Task: estimate the r2SCAN meta-GGA result for calcium in an interstitial position (Ca_i) in quartz (silicon dioxide) in P3_221 (in the most stable geometry along its diffusion pathway) (remark: not checked against measurements).
Answer: lowest eigenvalue of the elastic dipole tensor in charge state +2, with the Fermi level at the VBM (positive for lattice expansion) 0.6 eV, median eigenvalue of P_ij for q = +2 and E_F = E_v (positive = lattice expansion) 1.2 eV and highest elastic dipole principal value for the defect with charge +2, Fermi level at the top of the valence band (expansion positive) 7.9 eV

Task: estimate the optB88-vdW//rev-vdW-DF2 result for the surface reaction MoO2I2_ads → MoO2I_ads + I_ads on Mo(110) with 23.2 × 10¹⁴ cm⁻² of preadsorbed B (supercell area of 1.12 nm²) (remark: the same calculation in rev-vdW-DF2 missed its lab check on clean surfaces' barriers; the path may rise further; only an estimate, as no saddle converged).
Answer: activation energy from the adsorbed reactant 0.15 eV and E_a,app (from the gas-phase reactant) -1.57 eV